Calculated properties

When ordered AlSb0.25P0.75 in P-43m, no. 215 is calculated with r²SCAN, the longitudinal wave velocity of the polycrystalline aggregate is 6.858 km s⁻¹, the isotropic aggregate VS is 3.914 km s⁻¹ and the Debye characteristic temperature from elastic data is 458.4 K.

We ran HSE06 on the cobalt monogermanide (100) surface in Pnma, no. 62 (10.7 Å thick film) (remark: doubtful) and found that its electron work function is 4.60 eV.

When a neutral Rb-site vacancy (V_Rb) (site 3 of 3) in ordered Rb1.5K0.5CuP in Pm, no. 6 (32-atom cell, μi = μi(pure element)) is calculated with MACE-MPA-0 (machine-learned potential), the formation energy is 0.16 eV.

We ran GGA-PBEsol on a neutral vanadium-on-Ta antisite defect in vanadium tantalum oxide (VTaO4) in P2/c, no. 13 (supercell of 24 atoms) and found that its electronic density of states near the Fermi level (within about 0.4 eV) is 0.451 states/eV per atom, its DOS spin polarization near EF is 98.29 %, its M_tot per cell is 8 μ_B and its maximum site-projected spin moment is 1.397 μ_B.